Computed values

Within r²SCAN, an O atom (bonded to 1 Ga and 3 Zn; to 1 Ga and 2 Zn without the defect; 3.78 Å from the defect) at interstitial H (charge -1; as a hydroxyl; nearest metals Zn at 2.5 Å, In at 2.9 Å, Ga at 3.3 Å, Ga at 3.4 Å and Zn at 3.6 Å) in amorphous InGaZnO4 of low density (4.75 g/cm³) (remark: such values missed their lab check; a learned potential made the glass; it may ionize in a larger cell; metals trap two of the electrons, and in HSE06 such forms are almost never as stable as charge +1) is found to have a C_Q(¹⁷O) of -3.21 MHz and a quadrupole asymmetry parameter η of 0.39.